Calculated properties

r2SCAN gives a substitutional Nb impurity at the Sc site in Cu3Au-type ScIr3 (1-in-8 replacement) an a of 3.915 Å, an avg. dopant–NN distance (12 neighbors) of 2.747 Å and a ΔV/V (per-atom volumes) of -0.233 %.
r2SCAN predicts that a substitutional Ga impurity at the Sn site in Ag6SnSb (space group P4/mmm) (1-in-4 replacement) has an a of 4.222 Å, a unit-cell parameter c of 8.477 Å, an avg. dopant–NN distance (12 neighbors) of 2.923 Å and a ΔV/V (per-atom volumes) of -1.194 %.